| compound | space group | case | functional | energy of formation [eV per atom] |
|---|---|---|---|---|
| Ba<sub>3</sub>ZnGe<sub>2</sub> | P2<sub>1</sub>/c | - | r2SCAN+rVV10 | -0.57 |
| TiMoRe<sub>2</sub> | Fm-3m | - | r²SCAN | -0.34 |
| Zr<sub>30</sub>Nb<sub>6</sub>C<sub>35</sub>Br | Cm | no spin | r²SCAN | -0.93 |
| Nd8P4S3 | C2/m | - | r2SCAN+rVV10 | -1.94 |
| Li<sub>2</sub>BaMg(PO<sub>4</sub>)<sub>2</sub> | P-3 | - | r²SCAN | -2.86 |
| Hf2WO6 | C2/m | - | r2SCAN+U+rVV10 | -3.08 |
| trigonal V<sub>6</sub>C<sub>5</sub> | - | - | r²SCAN | -0.66 |
| MgAuO<sub>2</sub> | Cmmm | - | r²SCAN | -1.51 |
| LiCu<sub>2</sub>Sn | P6<sub>3</sub>/mmc | - | PBEsol | -0.20 |
| LuRh | Pm-3m | - | r²SCAN | -1.02 |
| YZr15N16 | Im-3m | no spin | r²SCAN | -1.94 |
| NiCo<sub>8</sub>Rh<sub>15</sub>S<sub>32</sub> | R-3m | - | r²SCAN | -0.60 |
| La2SiAs | Cmcm | - | r²SCAN | -1.29 |
| Ag<sub>5</sub>Au<sub>4</sub>Zn<sub>2</sub> | P2/m | - | r²SCAN | -0.10 |
| Cs<sub>3</sub>Pd<sub>2</sub>Hg<sub>7</sub> | I4/mmm | - | r2SCAN+rVV10 | -0.27 |
| CoAl35As36 | P-3m1 | - | r²SCAN | -0.29 |
| calcite-type FeBO<sub>3</sub> | - | - | r2SCAN+U+rVV10 | -2.20 |
| Mg<sub>15</sub>TiSi<sub>8</sub>O<sub>32</sub> | R-3m | - | r2SCAN0 | -3.07 |
| Ag<sub>6</sub>Au<sub>7</sub> | C2/m | no spin | r2SCAN+rVV10 | 0.03 |
| CaMg<sub>15</sub>W<sub>8</sub>O<sub>40</sub> | Cm | - | r2SCANh | -2.66 |
| Rb3Bi2I6Br3 | P-3m1 | - | r2SCAN+rVV10 | -1.13 |
| ZnV<sub>3</sub>O<sub>8</sub> | Iba2 | - | r2SCAN+U | -2.27 |
| LiBa3Zn4ScSi4TeO20 | C2 | - | r²SCAN | -2.64 |
| TaNbN | P3m1 | - | r²SCAN | -0.92 |